Computed values

Zn$_7$Pt$_3$ in C2/m was studied in r2SCAN, where its states at the Fermi level per eV per atom of its element (Pt 5d) equals 0.22 and its states at the Fermi level per eV per atom of its element (Zn 3d) equals 0.008.

Ni$_2$Sc$_5$As in I4/mcm was studied in r2SCAN, where its states at the Fermi level per eV per atom of its element (Sc 3d) equals 0.59, its states at the Fermi level per eV per atom of its element (Ni 3d) equals 0.18, its states at the Fermi level per eV per atom of its element (As 4s) equals 0.011 and its states at the Fermi level per eV per atom of its element (As 4p) equals 0.053.

Within r2SCAN, Zn$_3$Au$_4$Sc in P4/mmm is found to have a states at the Fermi level per eV per atom of its element (Sc 3d) of 0.85, a states at the Fermi level per eV per atom of its element (Au 5d) of 0.071 and a states at the Fermi level per eV per atom of its element (Zn 3d) of 0.005.

Within r2SCAN, SrCu3P2 in C2/m is found to have a states at the Fermi level per eV per atom of its element (Sr 4d) of 0.13, a states at the Fermi level per eV per atom of its element (Cu 3d) of 0.10 and a states at the Fermi level per eV per atom of its element (P 3p) of 0.29.